DFT results

Task: estimate the r²SCAN+rVV10 result for the reaction [C3H3N2]H* + HfCl4 → [C3H3N2]HfCl3* + HCl at a full inhibitor layer of imidazole (bound by imidazole + OH* → C3H3N2* + H2O; 3.3 per nm²) on OH-terminated amorphous HfO2 (6.7 OH nm⁻²) (1.19 nm² cell) (remark: not checked against measurements; one patch of a glass that a learned potential made).
Answer: ΔE, separated reactants → separated products -0.71 eV

Task: estimate the r²SCAN+rVV10 result for the reaction Mo(MeCp)(CO)2(NO) → Mo(MeCp)(CO)(NO)* + CO (Mo(MeCp)(CO)2(NO) = dicarbonyl(methylcyclopentadienyl)(nitrosyl)molybdenum) at a full inhibitor layer of (dimethylamino)trimethylsilane (bound by SiMe3(NMe2) + H* → SiC3H9* + C2H7N; 2.8 per nm²), less one molecule per cell, on OH-terminated amorphous SiO2 (4.1 OH nm⁻²) (1.45 nm² cell) (remark: not checked against measurements; one patch of a glass that a learned potential made; the slab has a lower form).
Answer: ΔEr for forming the adsorbed products from the non-interacting reactants 0.93 eV and ΔE, separated reactants → separated products 1.11 eV